Simulation summary

With HSE06, we obtain for N on O's site in NdB3O6 (C2/c) (site 8f at 0.11 0.11 0.71) (remark: 4f levels left out) a transition level above valence band (0/-1) of 2.58 eV and a transition level below conduction band (0/-1) of 4.81 eV.

Calculations on a Pb-on-Bi substitution (Pb_Bi) in orthorhombic Bi2Se3 (site 4c at 0.01 0.25 0.17) with DD-RSH-CAM yield a transition level above valence band (+1/-1) of 0.50 eV and a transition level below conduction band (+1/-1) of 0.96 eV.

Calculations on a Si vacancy (V_Si) in Ca4N4Si (No. 14) with HSE06 yield a transition level above valence band (-1/-2) of 2.17 eV and a transition level below conduction band (-1/-2) of 0.30 eV.

Calculations on a La-on-Ba substitution (La_Ba) in Ba3CaSi2 (No. 72) (site 4a at 0 0 0.25) with r²SCAN with HSE06 band edges (remark: further charges may be stable) yield a transition level above valence band (+1/0) of 0.34 eV and a transition level below conduction band (+1/0) of 0.00 eV.

Calculations on a Tm-on-Sm substitution (Tm_Sm) in C2CsO6Sm (No. 15) with r²SCAN with HSE06 band edges (remark: 4f levels left out) yield a transition level above valence band (+1/0) of 1.15 eV and a transition level below conduction band (+1/0) of 4.89 eV.

With HSE06, we obtain for a Zn-on-Cu substitution (Zn_Cu) in AgCu2PS4 (No. 121) a transition level above valence band (+1/-1) of 1.96 eV and a transition level below conduction band (+1/-1) of 0.57 eV.

Calculations on an interstitial H atom (H_i) in Ag2BeSe4Sn (No. 82) with r²SCAN+rVV10 with HSE06 band edges (remark: further charges may be stable) yield a transition level above valence band (+1/-1) of 1.16 eV and a transition level below conduction band (+1/-1) of 0.28 eV.

With r²SCAN with HSE06 band edges, we obtain for a Zr-on-La substitution (Zr_La) in La3O3Sb (No. 12) (site 4i at 0.13 0 0.9) (remark: further charges may be stable) a transition level above valence band (+1/0) of 0.59 eV, a transition level below conduction band (+1/0) of 0.71 eV, a transition level above valence band (0/-2) of 0.81 eV, a transition level below conduction band (0/-2) of 0.49 eV, a transition level above valence band (-2/-3) of 0.93 eV and a transition level below conduction band (-2/-3) of 0.36 eV.

With HSE06, we obtain for a F-on-S substitution (F_S) in stibnite S3Sb2 (No. 62) (site 4c at 0.38 0.25 0.56) (remark: further charges may be stable) a transition level above valence band (+1/-1) of 1.49 eV and a transition level below conduction band (+1/-1) of 0.35 eV.

Calculations on an O vacancy (V_O) in GeLi4O4 (No. 63) (site 8f at 0 0.2 0.51) with DD-RSH-CAM (remark: further charges may be stable) yield a transition level above valence band (+2/+1) of 3.89 eV, a transition level below conduction band (+2/+1) of 4.76 eV, a transition level above valence band (+1/0) of 4.38 eV and a transition level below conduction band (+1/0) of 4.27 eV.

Calculations on O on P's site in Zn2Si2AsP3 (C2) (site 4c at 0.25 0.76 0.27) with r²SCAN with HSE06 band edges yield a transition level above valence band (+1/-1) of 1.45 eV and a transition level below conduction band (+1/-1) of 0.45 eV.

Calculations on interstitial H in kesterite Cu2ZnSnSe4 (I-4) with r²SCAN with HSE06 band edges yield a transition level above valence band (+1/0) of 0.77 eV and a transition level below conduction band (+1/0) of 0.01 eV.